When an O atom (bonded to 1 In, 1 Ga and 1 Zn; 2.78 Å from the defect) at an O vacancy holding one H (charge -1; as H on metal; the missing O was bonded to 1 In and 2 Ga; nearest metals In at 1.8 Å, Ga at 1.8 Å, Ga at 2.4 Å, Ga at 3.2 Å and Ga at 3.3 Å) in amorphous indium gallium zinc oxide with an atomic ratio of In:Ga:Zn = 1:4:1 is calculated with DFT-r2SCAN (remark: not checked against measurements; a learned potential made the glass; metals trap two of the electrons, and in HSE06 such forms are almost never as stable as charge +1; without the cell's charged background, about 0.2 eV higher per unit of positive charge; with the core hole its sign may differ), the O 1s binding energy shift without final-state effects, relative to the O average in the defect-free film is -0.51 eV and the O 1s binding energy shift in the initial-state approximation, relative to the same atom without the defect is 0.03 eV.

We ran rev-vdW-DF2 on an ordered monolayer of the thiol C11H25NS (R-SH → RS* + ½ H2, R = 11-aminoundecyl) on clean Rh(111) (5.36 molecules per nm², 1 per cell) (remark: this kind of calculation missed its lab check; such tilts were far too large) and found that its cant angle of the chains from the surface normal is 3 degrees.

We ran LAK on r²SCAN geometries on an In atom (bonded to 5 O; to 6 O without the defect; 2.05 Å from the defect) at an O vacancy (charge 0; the missing O was bonded to 2 In and 2 Zn; nearest metals Zn at 1.5 Å, In at 1.9 Å, In at 2.0 Å, Zn at 2.9 Å and Zn at 3.5 Å) in amorphous indium gallium zinc oxide with an atomic ratio of In:Ga:Zn = 5:1:3 (remark: such values missed their lab check, which had only other elements; a learned potential made the glass; the structure isn't a minimum in HSE06) and found that its ¹¹⁵In quadrupole coupling C_Q (eQV_zz/h) is -155 MHz.

We ran DD-PBE0 on HSE06 geometries on the platinum–sodium complex (Pt_Si–Na_i) in elemental silicon (charge 0, spin 1/2, about C1 symmetry, nucleus: Na with 9 Si at 2.51 to 2.83 Å and 1 Pt at 2.67 Å, part of the defect, 2.67 Å from the atom with the most spin) (remark: the ground state is unsure; the isotropic part lacks core polarization) and found that its isotropic part of the sodium-23 hyperfine tensor is -0.25 MHz and its axial component (A∥ − A_iso)/2 of the sodium-23 hyperfine tensor is 0.45 MHz.

When an intralayer H interstitial in free-standing monolayer GaS is calculated with rev-vdW-DF2 (remark: one charge is never the lowest in HSE06 (negative U); such values missed their lab check), the trap level Et − Ev (+/0) is 1.58 eV, the trap depth Ec − Et (+/0) is 0.85 eV, the absolute (+1/0) transition level (vacuum level = 0) is -4.87 eV, the trap level Et − Ev (0/−) is 1.21 eV, the trap depth Ec − Et (0/−) is 1.22 eV and the absolute (0/-1) transition level (vacuum level = 0) is -5.23 eV.

When a Si vacancy near the SiO2/4H-SiC(1-100) interface (3.7 Å into the 4H-SiC from interface 1, at a site bonded to 4 C) is calculated with DFT-HSE06 (remark: one site in one model; the defect moves or rebonds away from this site; this method missed its lab check; includes rebonding), the E_opt(0 → -1) above EV of 4H-SiC is 3.01 eV, the reorganisation energy released in charge state -1 after vertical charge transition from 0 is 0.93 eV, the E_opt(-1 → 0) above EV of 4H-SiC is 1.06 eV, the reorganisation energy released in charge state 0 after vertical charge transition from -1 is 1.02 eV and the mass-weighted structural difference between the equilibrium geometries in charge states 0 and -1 is 10.0 amu^½ Å.

We ran PBEsol ΔSCF on r²SCAN+rVV10 geometries on a C atom (in C4H12HfN2; bonded to 3 H and N; one of 4 alike) of the adsorbed product of the step O-H* + O-Hf(NMe2)3* → (O)2Hf(NMe2)2* + HNMe2 (earlier: Hf(NMe2)4 binds at O-H and loses NMe2 as HNMe2) on HfO2(001) (monoclinic, hydroxylated, bridging OH at 7.6 nm⁻²) (coverage 0.95 per nm²) (remark: its lab check passed, but had no case like this; the product may have lower forms) and found that its EB(C 1s) (adsorbate-free surface E_vac = 0, calibrated to one experimental line) is 290.47 eV.

We ran DFT-r2SCAN on a substitutional silicon impurity at the germanium site in α-quartz germanium oxide (charge 0, C2 symmetry, local vibrational mode: the 9th highest of 10, in a phonon gap) and found that its fractional contribution to the mode's kinetic energy from the larger contributor of 2 oxygen atoms 1.63 Å from the defect's silicon is 0.22, its fraction of the mode's kinetic energy on an O atom 1.63 Å from the defect's Si (smaller fraction of 2 such atoms) is 0.22, its fractional contribution to the mode's kinetic energy from the larger contributor of 2 oxygen atoms 1.62 Å from the defect's silicon is 0.17, its fraction of the mode's kinetic energy on an O atom 1.62 Å from the defect's Si (smaller fraction of 2 such atoms) is 0.14 and its fraction of the mode's kinetic energy localized on the defect's Si atom is 0.10.

When the reaction Sn-O + NH3 → Sn-NH2 + H-O of one molecule with one Sn-O bond in non-crystalline SnO2 (at one 2.04 Å bond picked for a low product, with the attacked Sn bonded to 6 O, and the leaving O to 2 Sn at an angle of 141° to the bond) is calculated with r²SCAN on r²SCAN+rVV10 geometries (remark: barely checked against measurements; a learned potential made the glass; other bonds change too; probably about 0.2 eV too low, to judge by coupled cluster on molecules; the search is unsure in glasses with a metal), the transition-state energy relative to the gas-phase molecule and pristine glass is 0.69 eV and the activation barrier ΔE‡ referenced to the molecule's most stable precursor state at the bond is 0.15 eV.

When RuCl2(CO)3 on CH3CH(CH2)CH3-covered, Al-terminated RuAl(100) (CH3CH(CH2)CH3 coverage 1.9 nm⁻²) (1.07 nm² cell) is calculated with rev-vdW-DF2 (remark: this method missed its lab check on clean surfaces; it may split as it lands; an adsorbed state may be short-lived), the coverage-induced change in adsorption energy from the clean surface (positive if weaker) is 0.06 eV.

We ran DFT-HSE06 on the magnesium–hydrogen complex (Mg_C–H_i) in carbon (Fd-3m, No. 227) (charge 0, spin 1/2, about Cs symmetry, nucleus: C with 4 C at 1.47 to 1.56 Å, 1.47 Å from the atom with the most spin, mean of 2 alike) and found that its A_iso(¹³C) is -11.3 MHz, its axial component b of the carbon-13 hyperfine tensor (A∥ = a + 2b) is 2.04 MHz, its Voronoi atomic spin population ρ is 0.008 electrons, its spin-up minus spin-down s occupation in the atom's PAW sphere is -0.002 electrons and its p-projected spin magnetization within the atom's PAW sphere is 0.001 electrons.

When the band of the symmetric C-H stretch of CH3 bonded to Si (3 modes per cell) at the reacting site after the step O-H* + SiMe3(NMe2) → O-SiMe3* + HNMe2 on AlN(10-10), with one OH on each top Al and one H on each top N (0.9 nm² cell) is calculated with DFT-PBEsol (remark: not checked against measurements; the product may have lower forms; rough, from few k-points), the IIR per cell (in-plane, x + y) is 29 km/mol.

We ran DFT-r2SCAN on a Ga atom (bonded to 4 O; 3.36 Å from the defect) at interstitial H (charge -1; as H on metal; nearest metals Ga at 1.7 Å, In at 1.9 Å, In at 2.4 Å, Ga at 2.9 Å and Ga at 3.4 Å) in non-crystalline In-Ga oxide of metal composition In:Ga = 1:2 (remark: such values missed their lab check; a learned potential made the glass; usually not the lowest form at this charge) and found that its ⁷¹Ga quadrupolar coupling constant C_Q is 22.3 MHz and its EFG tensor asymmetry is 0.29.

We ran r²SCAN molecular dynamics on a recoiling S atom in WS2 (2H polytype, bonded to 3 W, 150-atom cell at 0 K, at r2SCAN+rVV10's lattice, kicked along [0.8 -1 0.2 -0.14], 60° from pointing at a bonded neighbour, on a line that passes 1.4 Å from the S atom 2.8 Å ahead, one trajectory after a recoil of 14.3 eV) and found that its residual S vacancy count is 1, its residual W vacancy count is 0.00, its number of displaced atoms remaining (interstitial, off-site or antisite) is 1, its like-atom replacement count is 0.00 and its final PKA distance d_final from its starting site is 5.0 Å.

When pentamolybdenum trisilicide (I4/mcm, No. 140) (W5Si3-type structure, in tension along [001], other stresses relaxed) is calculated with DFT-r2SCAN (remark: past the first instability in r2SCAN), the σ_true at 40% tensile strain is 29.5 GPa, the σ_true at 42.5% tensile strain is 29.3 GPa and the σ_true at 45% tensile strain is 28.8 GPa.

We ran rev-vdW-DF2 on atomic H adsorbed on Si-terminated MnP-type RhSi(011) (axes b < a < c) precovered with 6.3 Cl per nm² (1.58 nm² cell) and found that its sum of net atomic Bader charges over the adsorbate is -0.04 e, its adsorption-induced work function shift Δφ is -0.01 eV and its highest harmonic wavenumber of the adsorbate is 1955 cm-1.

We ran DFT-HSE06 on a substitutional palladium impurity at the zinc site in zinc(II) oxide (charge 0, spin 1, about Cs symmetry, nucleus: Zn with 4 O at 1.96 to 1.98 Å, 3.16 Å from the atom with the most spin, mean of 2 alike) (remark: the isotropic part lacks core polarization) and found that its ⁶⁷Zn A-tensor principal value closest to zero is -1.36 MHz, its intermediate-magnitude principal value of the ⁶⁷Zn hyperfine tensor is -1.50 MHz and its principal component of A(⁶⁷Zn) with the largest absolute value is -2.42 MHz.

When Ir(CH2CHCH2)(CO)3* dissociation to Ir(CH2CCH2)(CO)3* + H* on CH2CHCH2/Ir(111) with 3.1 CH2CHCH2 species/nm² (1.61 nm² cell) is calculated with harmonic transition-state theory on rev-vdW-DF2 (remark: this method missed its lab check on clean surfaces' barriers; a bond is so stretched that an adsorbate may be little more than its pieces; a ligand is bound by another atom than usual; the barrier may be far too high, as the path may not begin at the reactant's lowest pose; may be too fast, as any rise to the separated fragments isn't counted), the log10 k_fwd (s⁻¹) at 200 °C is 9.5, the log10 k_fwd (s⁻¹) at 300 °C is 10.2 and the log10 k_fwd (s⁻¹) at 400 °C is 10.6.

We ran PBEsol + Boltzmann transport on InNi2Lu2 (Cmmm, No. 65) (with the a axis shorter than b) (remark: the same calculation in r2SCAN missed its lab check) and found that its electron-phonon resistivity at 673 K along [100] is 24.3 μΩ-cm, its electron-phonon resistivity at 673 K along [010] is 75.6 μΩ-cm, its ρc(673 K), phonon-limited is 30.3 μΩ-cm and its direction-averaged phonon-limited resistivity at 673 K is 34.3 μΩ-cm.

We ran LAK on r²SCAN geometries on a Zn atom (bonded to 4 O; 3.63 Å from the defect) at an O vacancy holding one H (charge +1; as H on metal; the missing O was bonded to 4 Zn; nearest metals Zn at 1.8 Å, Zn at 2.1 Å, Zn at 2.7 Å, Zn at 2.8 Å and Ga at 3.5 Å) in amorphous indium gallium zinc oxide with an atomic ratio of In:Ga:Zn = 1:3:6 (remark: such values missed their lab check; a learned potential made the glass) and found that its zinc-67 quadrupolar coupling C_Q is 28.3 MHz.

We ran DD-PBE0 on HSE06 geometries on the yttrium–vacancy complex (Y_La–Va_O) in A-type lanthanum(III) oxide (charge +1, spin 1/2, on the O site with 6 La at a mean 2.73 Å, about Cs symmetry, nucleus: La with 7 O at 2.35 to 2.75 Å, 3.82 Å from the atom with the most spin) (remark: the isotropic part lacks core polarization) and found that its ¹³⁹La Fermi contact hyperfine coupling is 10.8 MHz and its lanthanum-139 axial hyperfine parameter b (with A∥ = a + 2b) is 0.16 MHz.

When a substitutional silver impurity at the indium site in indium(III) nitride is calculated with DFT-HSE06 (remark: an unsure finite-size correction; less sure for a partly filled d or f shell; this method missed its lab check), the trap level Et − Ev (2+/0) is 0.61 eV and the trap depth Ec − Et (2+/0) is 0.07 eV.

When the etch step *AlBr + HBr(g) → *AlBr-Br + H (on 1 Br) (HBr splitting its H-Br bond; once the site has reacted with 1 HBr) on amorphous Al2O3 with no adsorbates or capping groups (at a site with one Al that starts bonded to O at 1.71, O at 1.79, O at 1.82 and Br at 2.27 Å, 1.11 nm² cell) is calculated with r²SCAN+rVV10 (remark: one patch of a glass that a learned potential made), the vacuum-referenced highest occupied eigenvalue of the slab prior to the step is -7.17 eV, the vacuum-aligned LUMO level of the starting slab is -3.13 eV and the change in outward dipole moment per cell from the initial surface to the transition state is 0.07 e Å.

We ran HISS on Si DB with Si_2O backbonding near the HfO2/Si(001) interface (0.6 Å into the Si from interface 2, the lower (001) face of Si against HfO2, total charge -1, reaction: Si-H + H in a bond of the channel → bare Si + H2) (remark: one path at one site in one model; the bonds that change differ from those named; an end point may not be fully relaxed; the path dips below its end; the reactants have a lower arrangement; the same calculation in HSE06 missed its lab check) and found that its reaction energy, ΔE is 0.37 eV.

We ran r²SCAN+rVV10 on a gain peak (mostly the symmetric C-H stretch of CH3 bonded to N) in the infrared difference spectrum (after less before, reacting groups only, field normal to the surface, 20 cm-1 line width) of the step O-H* + (O)2Hf(NEtMe)2* → (O)3Hf(NEtMe)* + HNEtMe (earlier: Hf(NEtMe)4 binds at O-H and loses NEtMe as HNEtMe, then the grafted group loses NEtMe as HNEtMe to another O-H) on amorphous SiO2 with 4.1 OH/nm² (1.5 nm² cell) (remark: not checked against measurements; one small patch, and a learned potential made the glass; the product may have lower forms) and found that its ΔIIR gained per cell (equal-height single line) is 36 km/mol.

We ran rev-vdW-DF2 on the surface reaction NH3* → NH2* + H* over Mo(110) in the presence of 2.3 adsorbed acac groups per nm² (1.75 nm² cell, acac: acetylacetonate) (remark: this method missed its lab check on clean surfaces' barriers; the layer rearranges into a lower form than its reference; the layer has a lower arrangement that the search missed) and found that its Ea,rev (from separately adsorbed products) is 1.49 eV.

When the gas-phase protolysis SiF4 + (CH3)3CNH2 → SiF3NHC(CH3)3 + HF is calculated with ωB97X-D3(BJ), the entropy of reaction at 298 K and 1 bar is -7.7 J/(mol K) and the zero-point vibrational energy contribution to the heat of reaction is -8.3 kJ mol⁻¹.

When the polar Pca2₁ phase of HfO2 with 6.25 cat.% La and compensating vacancies on 1.56% of O sites ((111) film at +2% biaxial strain, one quasi-random Hf30La2O63 cell, uniform polarization reversal with oxygen crossing the cation planes, through Pbcm) is calculated with DFT-r2SCAN (remark: not checked against measurements), the polarisation switching barrier is 172.4 meV per formula unit, the end-point energy difference of the switching path (final minus initial) at fixed dopant arrangement is 1.2 meV per formula unit and the spontaneous polarization Ps (half the switched charge along c) is 71.8 μC cm⁻².

We ran PBEsol on HSE06 geometries on the silicon–vacancy complex (Si_Y–Va_Y) in C-type yttrium(III) oxide (charge -1, spin 1/2, on the Y site with 6 O at a mean 2.28 Å and the Y site with 6 O at a mean 2.28 Å, about C1 symmetry, nucleus: Si with 4 O at 1.65 to 1.69 Å, part of the defect, 3.04 Å from the atom with the most spin) (remark: this charge is never the stable one) and found that its Voronoi atomic spin population ρ is -0.002 electrons.

We ran RPBE on r²SCAN geometries on Be migration by the interstitial mechanism in W2C (P-31m) (remark: not checked against measurements) and found that its in-plane migration barrier, (001) plane is 2.02 eV, its 3D migration barrier is 2.56 eV and its highest saddle-point energy along the Be diffusion path relative to bulk Be is 3.70 eV.

We ran ωB97M-V/SMD//B3LYP-D4 on aqueous-phase Si–Br bond cleavage by H2O in a Si(SiH3)3–Br cluster representing silicon after halogen etching (no further explicit waters, etchant at 1 mol/L, direct path with no adduct) (remark: this method missed its lab check; no saddle was found, so a constrained structure stands in for it) and found that its activation free energy with respect to the isolated reactants at 25 °C (Si–O formation with Si–Br scission) is 103.3 kJ mol⁻¹.

We ran r²SCAN+rVV10//rev-vdW-DF2 on the reaction AlH2(Cp)* → AlH(Cp)* + H* on Al-terminated D023-ZrAl3(110) (remark: this method puts whole depositions too far uphill) and found that its reaction energy relative to isolated adsorbed species, without coadsorbate interactions is 0.24 eV.